compound; space group; case; functional; remark; work function [eV]
GaZn2Ag8; -; (001) thin film, thickness: approx. 12 Å, indexing: ordered cell; OFR2; -; 4.12
CaSc4Ni5; P4/mmm; (101) surface, 12.4 Å film; DFT-HSE06; -; 3.45
Ba2PtPd; -; (100) film, about 11 Å thick (on the ordered crystal's own axes), with Au for the outermost Pd; DFT-r2SCAN; -; 2.56
HfZr4N; P-1; (110) surface, 11.1 Å film; HSE03; -; 3.58
TaNbW2; P4/mmm; (110) surface, 11.3 Å film; vdW-DF3-opt1; -; 4.83
V3S4 (trivanadium tetrasulfide); C2/m, No. 12; (1 1 0)-oriented surface, film thickness 6.1 Å; DFT-r2SCAN; "not the ground state; doubtful"; 5.08
IrTaHf2; P4/mmm, No. 123; (1 1 0)-oriented surface, film thickness 4.6 Å; SCAN+rVV10; -; 4.19
AlZr2N; R-3m, No. 166; (11-20)-oriented surface, film thickness 6.4 Å; DFT-HSE06; -; 2.96
ErHCl; R-3m; sheet, 1 layer; rVV10; -; 4.52
Ti2ZrSe6; C2/m, No. 12; 2D form, 2-layer; rVV10; -; 5.49
Ga2FeY8; C2/m, No. 12; (1 1 0)-oriented surface, film thickness 14.3 Å; DFT-HSE06; -; 3.11
In2YBa; P4/mmm, No. 123; (1 1 0)-oriented surface, film thickness 5.5 Å; DFT (LDA); -; 3.17
V3WSe8; Cm, No. 8; 2D form, 2-layer; rVV10; -; 5.58
InAg2Sr2; C2/c, No. 15; (1 0 0)-oriented surface, film thickness 5.1 Å; DFT-HSE06; -; 2.39
WNi2; P6/mmm; (10-10) surface, 10.5 Å film; AM05; -; 4.50
Sn3CuNi3; Cm, No. 8; (0 1 0)-oriented surface, film thickness 10.1 Å; DFT-PBEsol; -; 4.56
NbCoGe2; P4/nmm, No. 129; (1 0 0)-oriented surface, film thickness 7.4 Å; DFT-PBEsol; -; 4.50
Ga2ZnY3; P4/mmm, No. 123; (1 1 0)-oriented surface, film thickness 5.0 Å; DFT-PBEsol; -; 3.28
Pt8Ru; I4/mmm, No. 139; (1 1 0)-oriented surface, film thickness 5.9 Å; vdW-DF-cx; -; 5.61
Cu5Au6; Immm, No. 71; (0 0 1)-oriented surface, film thickness 17.8 Å; DFT-HSE06; -; 4.84
Al5Mn2V; I4/mmm, No. 139; (1 0 0)-oriented surface, film thickness 3.8 Å; DFT-PBEsol; doubtful; 4.49
SnCuNi4; C2/m, No. 12; (1 1 0)-oriented surface, film thickness 13.0 Å; DFT-r2SCAN; -; 4.62
Zn3Zr2Hf; P4/mmm, No. 123; (1 0 1)-oriented surface, film thickness 12.4 Å; DFT-r2SCAN; -; 3.90
Au4CuGa2; Pbam; (110) surface, 10.9 Å film; DFT-r2SCAN; -; 4.82
Pt2Zn4AlSi; -; (11-20) film, about 10 Å thick (on the ordered crystal's own axes), with Ni for the outermost Pt; DFT-HSE06; -; 4.67
Ni4Ti; I4/m, No. 87; (1 1 0)-oriented surface, film thickness 4.0 Å; HSE12s; -; 4.41
La2Sc2Ge2N; I4/mmm; (100) surface, 4.4 Å film; DFT-r2SCAN; -; 2.54
GaPtLa2; P21/m, No. 11; (1 0 0)-oriented surface, film thickness 11.4 Å; DFT-r2SCAN; -; 3.15
InAgAu2; I-4m2, No. 119; (1 0 0)-oriented surface, film thickness 10.2 Å; DFT-PBEsol; -; 4.55
NiPt4; I4/m, No. 87; (1 1 0)-oriented surface, film thickness 4.3 Å; DFT-HSE06; -; 5.09
InTeS; Cmcm; (100) surface, 7.8 Å film; DFT (LDA); -; 5.31
Nb2HfB4; Immm, No. 71; (0 1 0)-oriented surface, film thickness 8.3 Å; DFT-r2SCAN; -; 4.42